| crystal | case | theory | remark | infrared intensity per cell for polarization perpendicular to the surface [km/mol] |
|---|---|---|---|---|
| clean Si(111)-2×2 with adatoms | band of the symmetric As-H stretch of AsH2 bonded to Si (one mode per cell) at the reacting site after the step AsH3(g) → AsH2* + H* (at an adatom and the nearest rest atom (bare Si and bare Si)), 1.5 nm² cell | rev-vdW-DF2 | not checked against measurements; the product may have lower forms | 5.2 |